Simulation summary

At the ωB97M-V/SMD//B3LYP-D4 with no outer waters level, the Hf(C₂H₃O₂)₂(OH)₄²⁻ ion in water solution (distorted pentagonal bipyramidal, singlet, ligand bound by 3 carboxyl O; ligand, in any protonation state: acetate) shows a smallest Wiberg bond index for carboxy O atoms bound to Hf of 0.26, a largest Wiberg index of the Hf–O bonds to carboxyl donor atoms of 0.42, a WBI_min(Hf–OH) of 0.68 and a largest Wiberg index between hafnium and any coordinated OH⁻ of 0.71.